Simulation summary

dissociative attachment process e + SnF2Cl2 → F + SnFCl2⁻ in the gas phase | PBE0-D3(BJ)//ωB97X-D3(BJ) (remark: not checked against measurements) | 0 K thermochemical threshold energy: 0.42 eV
neutral loss of OH on electron ionization of gaseous RuO2(OH) (products: RuO2⁺ + OH + 2 e⁻) | ωB97M-V//ωB97X-D3(BJ) (remark: not checked against measurements) | 0 K thermochemical threshold energy: 13.09 eV
the gas-phase dissociative ionization e⁻ + V(OMe)2 → V(OMe)⁺ + OCH3 + 2 e⁻ | PBE0-D3(BJ)//ωB97X-D3(BJ) (remark: not checked against measurements) | 0 K thermochemical threshold energy: 11.10 eV
gas-phase dissociative electron attachment e⁻ + Ru(allyl)I(CO)2 → Ru(allyl)(CO)2 + I⁻ | PBE0-D3(BJ)//ωB97X-D3(BJ) (remark: not checked against measurements) | 0 K thermochemical threshold energy: -0.80 eV
fragmentation of an isolated TaF5(C2H4) molecule into TaF5⁻ and C2H4 upon electron attachment | r2SCAN-D4//ωB97X-D3(BJ) (remark: not checked against measurements) | 0 K thermochemical threshold energy: -0.60 eV
gas-phase ion-pair formation e⁻ + CF3CF=CHF → CF3CFCH⁺ (rearranged) + F⁻ + e⁻, parent molecule: (Z)-1,2,3,3,3-pentafluoropropene | r2SCAN-D4//ωB97X-D3(BJ) (remark: not checked against measurements) | 0 K thermochemical threshold energy: 9.54 eV
the gas-phase dissociative electron attachment e⁻ + Rh(OH)3 → Rh(OH)2 + OH⁻ | ωB97M-V//ωB97X-D3(BJ) (remark: not checked against measurements) | 0 K thermochemical threshold energy: 0.83 eV
gas-phase dissociative electron attachment e⁻ + ZnMeBr → ZnBr + CH3⁻ | B2GP-PLYP-D3(BJ)//ωB97X-D3(BJ) (remark: not checked against measurements) | 0 K thermochemical threshold energy: 3.11 eV
gas-phase dissociative electron attachment e⁻ + HCOOMe → OCH3⁻ + HCO, parent molecule: methyl formate | ωB97M-V//ωB97X-D3(BJ) (remark: not checked against measurements) | 0 K thermochemical threshold energy: 2.74 eV
gas-phase ion-pair process e⁻ + TiCl(OH)3 → TiCl(OH)2⁺ + OH⁻ + e⁻ | PBE0-D3(BJ)//ωB97X-D3(BJ) (remark: not checked against measurements) | 0 K thermochemical threshold energy: 10.69 eV
gas-phase dissociative ionization e⁻ + MoCp2(NH2)2 → MoCp(NH2)2 + Cp⁺ + 2 e⁻ | r2SCAN-D4//ωB97X-D3(BJ) (remark: not checked against measurements; a ground state's spin is unsure) | 0 K thermochemical threshold energy: 10.41 eV
the gas-phase ion-pair formation e⁻ + IrH2F2 → IrH2F⁺ + F⁻ + e⁻ | PBE0-D3(BJ)//ωB97X-D3(BJ) (remark: not checked against measurements) | 0 K thermochemical threshold energy: 10.35 eV
gas-phase dissociative electron attachment e⁻ + SiH3(Me-amd) → SiH2(Me-amd) + H⁻, Me-amd: N,N'-dimethylacetamidinato | PBE0-D3(BJ)//ωB97X-D3(BJ) (remark: not checked against measurements) | 0 K thermochemical threshold energy: 3.08 eV
Ga–H bond cleavage on electron attachment to gas-phase GaH giving H⁻ and neutral Ga | r2SCAN-D4//ωB97X-D3(BJ) (remark: not checked against measurements) | 0 K thermochemical threshold energy: 2.06 eV
gas-phase negative ion formation via e⁻ + CrOCl3 → CrCl3 + O⁻ | PBE0-D3(BJ)//ωB97X-D3(BJ) (remark: not checked against measurements) | 0 K thermochemical threshold energy: 2.29 eV
gas-phase dissociative electron attachment e⁻ + Te(tBu)F → Te(tBu)⁻ + F | CCSD(T)//ωB97X-D3(BJ) (remark: not checked against measurements) | 0 K thermochemical threshold energy: 1.81 eV